Simulation summary

crystal & case & theory & remark & result \\
\hline
Sb in place of one Ti atom 0.2 Å below the TiN(100) surface & Sb relaxes off the site & r2SCAN+rVV10 on rescaled rev-vdW-DF2 geometries & the same calculation in rev-vdW-DF2 missed its lab check on pure metals & substitution energy of Sb for Ti (Sb referenced to gas-phase SbH3 minus 3/2 H2, Ti to solid Ti) 3.10 eV; energy change on moving the impurity to this site from an equivalent site 4.2 Å below the surface -4.07 eV \\
H in place of one Pd atom 4.5 Å below the Pd(111) surface & H sits at the side of the vacancy, whose formation is included & RPBE on rescaled rev-vdW-DF2 geometries & the same calculation in rev-vdW-DF2 missed its lab check on pure metals & substitution energy of H for Pd, H from gaseous ½ H2, Pd returned to solid Pd 0.88 eV \\